DFT results

## Mg4 Pd1 Y1 (Pmma)
linear response in r²SCAN results
λep (r2SCAN, with any SOC correction): 0.29

## Nd2 Rh4 Sn3 (Cmce), (110)-oriented surface
r2SCAN results
specific surface energy: 1.2 J/m2

## Ag1 Cu1 Sn1 Te4 Zn1 (I-4)
r2SCAN results
energy relative to competing phases: 5 meV per atom

## Mn3 Zn11 (Immm)
r2SCAN results
cell volume per atom: 15 Å^3/atom